With PBE0-D3(BJ) on r2SCAN+rVV10 geometries, we obtain for one triplet O2 molecule in Ga2O3 glass (lowest-energy site in one cell, centered 2.59 Å from the nearest atom of the pristine glass, shortest O–O contact 2.58 Å) (remark: not checked against measurements; a learned potential made the glass; the search can miss sites where the gas takes an electron or reacts) a ΔE_sol (free gas → dissolved state, negative if exothermic) of 0.18 eV.
Calculations on the aqueous conversion of [Hf(C6H4NO2)(OH)(H2O)5]²⁺ (dodecahedral, singlet, ligand bound by 1 carboxyl O and 1 ring N) to [Hf(C6H4NO2)(OH)(H2O)4]²⁺ (pentagonal bipyramidal, singlet, ligand bound by 1 carboxyl O and 1 ring N) (balanced by liquid water; ligand, in any protonation state: picolinate) with LC-ωPBE-D3(BJ)/SMD//B3LYP-D4 with no outer waters (remark: not checked against measurements) yield a ΔG° at 25 °C of -8.2 kJ/mol.
With ωB97M-V/SMD//B3LYP-D4, we obtain for the third saddle point in the aqueous-phase reaction of F⁻ with the Si-N bond of SiF3-NHBH2 (SiBN cluster model) (3 further explicit waters, etchant at 1 mol/L, associative path; at this point: Si-N breaks and 3 H transfers) a WBI of the Si–N bond to the leaving group of 0.47, a charge of the central Si in Knizia's intrinsic atomic orbital scheme of 1.95 e and a charge of the departing N atom in the intrinsic atomic orbital basis of -0.93 e.
With r2SCAN+rVV10, we obtain for an Ir(001) top electrode / P4mm BaTiO3(001) / SrO-terminated SrRuO3(001) bottom electrode stack under short-circuit conditions (17 cation planes thick, ending in TiO2, cubic perovskite SrRuO3 and fcc Ir strained to fit the film, abrupt single-domain model, polarized away from the top interface, reached by spontaneous reversal from the opposite polarity, at the interface that the polarization points away from) (remark: not checked against measurements) a distance between the film's outermost cation plane and the first electrode plane of 2.08 Å, a buckling of the first electrode layer of 0.01 Å, an areal charge density σ of the nearer electrode half from Bader analysis of 0.90 e/nm², a mean Bader charge on the outermost oxygen atoms of the film of -1.14 e and a maximum height of the film's O atoms above its outermost cation plane of 0.04 Å.
Calculations on the reaction Cu(PEt3)2* + Cl* → Cu vacancy + CuCl(PEt3)2(g) at a top Cu atom (originally bonded to 3 Cl) on (110) surface of CuCl (1.60 nm² supercell) with HSE06-D3(BJ)//r2SCAN+rVV10 (remark: not checked against measurements; the whole slab distorted, so it may not be the real surface) yield an energy required for desorption of the etch product of 2.74 eV.
Calculations on the step running along the [010] direction on the (100) facet of Pt (platinum) (Fm-3m) (no reconstruction, monolayer-high) with RPBE on rescaled PBEsol geometries (remark: not checked against measurements; not resolved from the numerical error) yield a prefactor A of the repulsive energy per unit length A/w² between steps a distance w apart of 455 meV Å.
Calculations on vanadium (V, which isn't a vacancy) on Sn's site in rutile SnO2 (P42/mnm) (charge 0, spin 1/2, about D2h symmetry, nucleus: Sn with 6 O at 2.05 to 2.10 Å, 3.69 Å from the atom with the most spin, mean of 4 alike) with DD-PBE0 on HSE06 geometries (remark: the isotropic part lacks core polarization) yield an a_iso(¹¹⁹Sn) of -16.7 MHz and an axial component b of the tin-119 hyperfine tensor (A∥ = A_iso + 2b) of -0.54 MHz.
With transition-state theory on rev-vdW-DF2//r2SCAN+rVV10, we obtain for the reaction Me* → CH2* + H* (ligand's decomposition on a metal; following CH4 → Me* + H) on bare W(110) surface (1.13 nm² supercell) a log₁₀ of the first-order rate constant for barrier crossing at 100 °C, in s⁻¹ of 7.1, a log₁₀ of the first-order rate constant for barrier crossing at 200 °C, in s⁻¹ of 8.5, a log₁₀ of the first-order rate constant for barrier crossing at 300 °C, in s⁻¹ of 9.3 and a log₁₀ of the first-order rate constant for barrier crossing at 400 °C, in s⁻¹ of 9.9.
With r2SCAN+rVV10, we obtain for a single C adatom on bare CoSi2(111), ending in a Si-Co-Si trilayer a minimum adatom–Co distance in the ground-state adsorption geometry of 1.83 Å, a perpendicular height over the clean surface's highest atom, in the most favorable site of -0.13 Å, a net atomic charge from Bader analysis at the most stable site of -2.16 e and a Hirshfeld spin moment (absolute value) of the adsorbed atom at its global-minimum adsorption site of 0.01 μ_B.
With harmonic transition-state theory on RPBE//rev-vdW-DF2, we obtain for the reaction TiF4* → TiF3* + F* on Al-terminated γ-TiAl(110) precovered with 6.6 C2H5 per nm² (supercell area of 1.37 nm²) (remark: the surface itself rearranges; the layer rearranges into a higher form than its reference, and a lower one may exist; may include a further rebuilding of the surface; any barrier to entering the layer is left out; may be too fast, as any rise to the separated fragments isn't counted) a log10 of the reactive sticking coefficient at 300 °C, neglecting site blocking by the layer of -19.8.
With rev-vdW-DF2 + harmonic transition-state theory, we obtain for inward diffusion of O at the stepped Ir(211) surface (the most weakly bound atom of an adsorbed layer of 5.5 O atoms/nm² (4 per cell), with the others left on the surface, from its most stable site on the surface to that up to 2.15 Å deep) (remark: not checked against measurements; the highest saddle may be that of a move along the surface; rough, as the saddle is mainly a motion of other atoms; the saddle leads to a state with a displaced host atom) a rate constant at 200 °C expressed as log₁₀(k/s⁻¹) of -10.1, a rate constant at 300 °C expressed as log₁₀(k/s⁻¹) of -6.1 and a rate constant at 400 °C expressed as log₁₀(k/s⁻¹) of -3.3.
Calculations on an In atom (bonded to 6 O; 3.47 Å from the defect) at an O vacancy holding one H (charge -1; as H on metal; the missing O was bonded to 1 In and 3 Ga; nearest metals Ga at 1.4 Å, Ga at 2.0 Å, Ga at 2.3 Å, In at 3.1 Å and Ga at 3.3 Å) in amorphous InGaO_x (In/Ga = 1/2) with LAK on r2SCAN geometries (remark: such values missed their lab check, which had only other elements; a learned potential made the glass; metals trap two of the electrons, and in HSE06 such forms are almost never as stable as charge +1) yield a ¹¹⁵In nuclear quadrupole coupling constant (C_Q) of -213 MHz.
Calculations on the gas-phase dissociative ionization e⁻ + SnH3(hmds) → SnH2(hmds) + H⁺ + 2 e⁻ (hmds: bis(trimethylsilyl)amido) with r2SCAN-D4//ωB97X-D3(BJ) (remark: not checked against measurements) yield a reaction threshold energy from thermochemistry at 0 K of 16.58 eV.
With HSE06 on r2SCAN geometries, we obtain for an In atom (bonded to 6 O; 3.83 Å from the defect) at interstitial H (charge -1; as H on metal; nearest metals Ga at 1.7 Å, Zn at 1.8 Å, Ga at 2.7 Å, Ga at 3.1 Å and In at 3.2 Å) in amorphous In-Ga-Zn oxide (In:Ga:Zn = 2:3:1) (remark: such values missed their lab check, which had only other elements; a learned potential made the glass; usually not the lowest form at this charge) a ¹¹⁵In nuclear quadrupole coupling constant (C_Q) of 237 MHz.
With r2SCAN+rVV10//rev-vdW-DF2, we obtain for the conversion of adsorbed Rh(acac)(CO)2 into Rh(CH3C(O)CHC(CH2)O)(CO)2* and H* on Rh(211) pre-covered with 11.2 B atoms nm⁻² (1.78 nm² cell, acac: acetylacetonate) (remark: the same calculation in rev-vdW-DF2 missed its lab check on clean surfaces' barriers; the slab's lower magnetic state isn't used) an ETS relative to the gas-phase reactant of -3.41 eV.
Calculations on Ni diffusing by the vacancy mechanism in V2AlC (vanadium aluminum carbide) (P6_3/mmc) (substituting for Al, as a complex with a vacant Al site) with optB86b-vdW on r2SCAN geometries (remark: the same calculation in r2SCAN missed its lab check) yield an extrinsic diffusion activation energy (fixed vacancy concentration) of 0.91 eV.
Calculations on the etch step (*N)2(*NH)Ti(NH2) + HCl(g) → (*N)2(*NH)TiCl + NH3(g) (HCl replacing NH2; Ti in place of the reacting Si atom) on β-Si3N4(0001) surface with 6.0 NH2 groups and 6.0 NH groups per nm² (cell area 1.50 nm²) with transition-state theory on r2SCAN+rVV10 (remark: this method missed its lab check on barriers; a higher saddle may lie on the way; the saddle covers only a later part of the step) yield a lg(k/s⁻¹) for surmounting the energy barrier from the path's initial geometry at 25 °C of 11.7.
Calculations on Zr_Si near the o-Hf0.5Zr0.5O2(100)/a-SiO2 interface (5.9 Å into the amorphous SiO2 from interface 1, at a site bonded to 4 O, Fermi level at the VBM of orthorhombic Hf0.5Zr0.5O2, against hcp Zr and Si) with HISS (remark: one site in one model; a hybrid's energy for a metal is a doubtful reference; not checked against measurements) yield a defect formation energy in charge state 0 of -1.59 eV.
With DFT (r2SCAN), we obtain for the P_In-v_In associate in InP (indium phosphide) (charge -1, Cs symmetry, local vibrational mode: the 5th highest of 10 found about its light atoms, mostly of atoms other than the defect's P, in a phonon gap) (remark: its lab check passed, but had no case like this; further local modes may be missing) a harm. freq. of 275 1/cm.
With DFT (r2SCAN), we obtain for an additional Cl atom in a-W64B20N16 (mean across simulation boxes, uncorrected for zero-point motion) (remark: not checked against measurements; an unconverged hop may be higher; leaves out a cell with no converged saddle; for H in metallic glasses such barriers are mostly above the measured ones; a learned potential made the glass) a permeation activation energy (per atom, referenced to gas-phase Cl2) of 5.22 eV.
Calculations on a Ga atom (bonded to 4 O; 3.82 Å from the defect) at an O vacancy with one H 2.3 Å away (charge -1; as H on metal; the missing O was bonded to 4 In; the metals nearest to the vacant site are Ga at 1.6 Å, In at 2.2 Å, In at 2.3 Å, In at 2.6 Å and In at 3.7 Å) in amorphous In-Ga oxide (In:Ga = 3:1) with HSE06 on r2SCAN geometries (remark: such values missed their lab check; a learned potential made the glass; it may ionize in a larger cell; metals trap two of the electrons, and in HSE06 such forms are almost never as stable as charge +1) yield a NQCC C_Q for Ga-71 of 26.0 MHz.
Calculations on N_O in zircon (ZrSiO4) (total magnetic moment 1 μB for q = +2 and 0 μB for q = +1, metastable configuration at q = +1) with DFT (r2SCAN) (remark: one charge is never the lowest (negative U); the same atoms are lower as another defect; such energies were too low in their lab check) yield a vertical emission energy for radiative capture of an electron by the defect in charge state +2 of 3.36 eV and an E_opt (vertical), hole photoionization to the valence band from charge +2 of 1.87 eV.
Calculations on the Se_As-v_As associate in GaAs (gallium arsenide) (net spin moment: 1 μB for charge +1, 0 μB for charge 0) with DD-r2SCAN + one-dimensional multiphonon theory with HSE06 coupling (remark: one charge is never the lowest (negative U); one vibration describes it poorly; from an extrapolated curve; such values missed their lab check badly, and real capture can be far faster) yield a direct non-radiative multiphonon capture cross-section for holes at 300 K, defect initially in charge state 0 of 7.9e-15 cm².
With hybrid DFT (HSE06), we obtain for a Si atom (bonded to 1 H at 1.48 Å, 2 O at 1.63 to 1.64 Å and 1 Si at 2.36 Å; bonded to the added H; 0.1 Å into the Si0.75Ge0.25 from the interface) at interstitial H (charge 0; spin moment 1 μB; 0.9 Å into the amorphous SiO2 from the interface) in a stack of SiO2/Si0.75Ge0.25(001) strained to Si (remark: one small model of the interface; the alloy is an ordered stand-in) a ground-state IAO charge of Si of 1.15 e.